Simulation summary

compound, case, theory, remark, result
pristine RuAl (110) facet, "Br atom (in Br3Ti; bonded to Ti, and to Ru of the surface; one of 3 alike) of reacted TiBr4 (split into Br3Ti (on Al and Ru) and Br (on Ru)), surface coverage 1.00 nm⁻²", r2SCAN+rVV10, other products may be lower, bromine–titanium bond length 2.51 Å; Br–Ru bond length to the surface 2.65 Å; vertical distance above the highest heavy atom of the adsorbate-free surface 2.7 Å
Ru(0001) (clean surface), "Br atom (bonded to Ti, and to 3 Ru of the surface; one of 2 alike) of intact adsorbed TiBr4, surface coverage 0.99 nm⁻²", r2SCAN+rVV10, "partly dissociated, with a bond stretched by over 18%", bromine–titanium bond length 2.87 Å; shortest Br–Ru bond length to the surface 2.63 Å; longest Br–Ru bond length to the surface 2.68 Å; vertical distance above the highest heavy atom of the adsorbate-free surface 2.2 Å